First-principles data

According to HSE06, interstitial H in amorphous InGaZnO4 (cooled at 3 K/ps) (remark: a learned potential made the glass; the activation energy is too high, to judge by measurements) has a σ(Em) for long-range migration from the deepest site, over samples, q = +1 of 0.18 eV. At the DD-PBE0 level, vacant O site in amorphous In–Ga–Zn oxide (In:Ga:Zn = 1:2:1) (remark: a learned potential made the glass; not checked against measurements) shows a σ(Em) for long-range migration from the deepest site, over samples, q = +2 of 0.23 eV. At the HISS level, interstitial H in amorphous In-Ga oxide (In:Ga = 1:2) (remark: a learned potential made the glass; the activation energy is too high, to judge by measurements) shows a σ(Em) for long-range migration from the deepest site, over samples, q = +1 of 0.26 eV. At the HSE06 (relaxed in HSE06) level, vacant O site in amorphous Ga–Zn oxide (Ga:Zn = 1:5) (remark: a learned potential made the glass; not checked against measurements) shows a σ(Em) for long-range migration from the deepest site, over samples, q = +2 of 0.16 eV. According to DD-PBE0, H at an interstitial site in amorphous In-Ga-Zn oxide (In:Ga:Zn = 1:3:6 at. ratio) (remark: a learned potential made the glass; the activation energy is too high, to judge by measurements) has a σ(Em) for long-range migration from the deepest site, over samples, q = +1 of 0.08 eV. According to r²SCAN, vacant O site in amorphous In–Ga oxide (In:Ga = 3:1) (remark: a learned potential made the glass; not checked against measurements) has a σ(Em) for long-range migration from the deepest site, over samples, q = +2 of 0.14 eV. According to HSE06 (relaxed in HSE06), vacant O site in amorphous In–Ga–Zn oxide (In:Ga:Zn = 2:1:3) (remark: a learned potential made the glass; not checked against measurements) has a σ(Em) for long-range migration from the deepest site, over samples, q = +2 of 0.28 eV. According to DD-PBE0, a-In-Ga-O (In:Ga = 2:1) containing an H_i defect (remark: a learned potential made the glass; the activation energy is too high, to judge by measurements) has a σ(Em) for long-range migration from the deepest site, over samples, q = +1 of 0.12 eV. At the HSE06 level, a-In-Zn-O (In:Zn = 1:2) containing an H_i defect (remark: a learned potential made the glass; the activation energy is too high, to judge by measurements) shows a σ(Em) for long-range migration from the deepest site, over samples, q = +1 of 0.12 eV. According to HSE06, vacant O site in amorphous Ga–Zn oxide (Ga:Zn = 5:1) (remark: a learned potential made the glass; not checked against measurements) has a σ(Em) for long-range migration from the deepest site, over samples, q = +2 of 0.25 eV. According to HSE06 (relaxed in HSE06), vacant O site in amorphous In–Zn oxide (In:Zn = 5:1) (remark: a learned potential made the glass; not checked against measurements) has a σ(Em) for long-range migration from the deepest site, over samples, q = +2 of 0.21 eV. According to DD-PBE0, H at an interstitial site in amorphous In-Ga-Zn oxide (In:Ga:Zn = 3:1:2 at. ratio) (remark: a learned potential made the glass; the activation energy is too high, to judge by measurements) has a σ(Em) for long-range migration from the deepest site, over samples, q = +1 of 0.17 eV. At the HSE06 level, vacant O site in amorphous In–Zn oxide (In:Zn = 1:5) (remark: a learned potential made the glass; not checked against measurements) shows a σ(Em) for long-range migration from the deepest site, over samples, q = +2 of 0.25 eV. At the HSE06 (relaxed in HSE06) level, a-Ga-Zn-O (Ga:Zn = 2:1) containing an H_i defect (remark: a learned potential made the glass; the activation energy is too high, to judge by measurements) shows a σ(Em) for long-range migration from the deepest site, over samples, q = +1 of 0.11 eV. According to HSE06, H at an interstitial site in amorphous In-Ga-Zn oxide (In:Ga:Zn = 1:4:1 at. ratio) (remark: a learned potential made the glass; the activation energy is too high, to judge by measurements) has a σ(Em) for long-range migration from the deepest site, over samples, q = +1 of 0.13 eV. At the HSE06 level, H at an interstitial site in amorphous In-Ga-Zn oxide (In:Ga:Zn = 1:3:2 at. ratio) (remark: a learned potential made the glass; the activation energy is too high, to judge by measurements) shows a σ(Em) for long-range migration from the deepest site, over samples, q = +1 of 0.22 eV.